PBEsol gives AlInBi4Se8 [P2/m] an average distance from In to its 6 nearest neighbors of 2.767 angstrom and an average distance from Al to its 6 nearest neighbors of 2.606 angstrom. r2SCAN predicts that monoclinic ordered SrPd$_{2}$In$_{0.5}$Ga$_{0.5}$ [C2/c] has an average distance from In to its 6 nearest neighbors of 2.722 angstrom and an average distance from Ga to its 6 nearest neighbors of 2.575 angstrom.